First-principles data

DFT-r2SCAN gives Al3GaN2P2 [No. 156] a lowest optical phonon at the zone centre (negative if imaginary) of 84.97 cm⁻¹.
DFT (LDA) predicts that Ag2PdPt5 [No. 71] (+0.8% axial strain in the [001] direction) has a density of states within about 0.2 eV of the Fermi level of 0.982 states/eV per atom.